[HSE06] ZnSiPSb (Cc): mean Si–neighbor distance (4 nearest neighbors) = 2.421 Å
[HSE06] SiGeO4 (P21), 4 + 4 superlattice: mean Si–neighbor distance (4 nearest neighbors) = 1.610 Å, mean Ge–neighbor distance (4 nearest neighbors) = 1.735 Å
[r2SCAN] SrNiRuSiGe (Imm2), 1 + 1 superlattice: mean Si–neighbor distance (4 nearest neighbors) = 2.321 Å
[HSE06] magnesium silicon nitride (MgSiN2) (Cm): mean Si–neighbor distance (4 nearest neighbors) = 1.769 Å